At the ωB97M-V/C-PCM//B3LYP-D4 level, the reaction of the F⁻ anion with Si(OH)3–OSiH3 (model compound for SiO2) that cleaves the Si–O linkage in water (6 additional explicit H₂O, etchant at 1 mol L⁻¹, associative reaction path) (remark: this method missed its lab check) shows a Gibbs free energy of association of the separated reactants into the reactant complex at 25 °C of -3.3 kJ mol⁻¹, a Gibbs free energy of the first transition state (Si-F bond formation) relative to the separated reactants at 25 °C of 29.2 kJ mol⁻¹, a Gibbs energy of the addition intermediate at 25 °C measured from the isolated reactants of 8.7 kJ mol⁻¹, a ΔG‡(TS2) with respect to the separated reactants for Si–O bond scission at 25 °C of 54.8 kJ mol⁻¹ and a free energy of the product complex with respect to the isolated reactants at 25 °C of 18.9 kJ mol⁻¹.

According to harmonic transition-state theory on RPBE//rev-vdW-DF2, bond scission in Mo(NH3)F3* to give MoF3* and NH3* on a β-Mo2N(001) slab terminated by Mo and N atoms has a lg(k_fwd/s⁻¹) at 200 °C of 1.8, a lg(k_fwd/s⁻¹) at 300 °C of 3.7 and a lg(k_fwd/s⁻¹) at 400 °C of 5.0.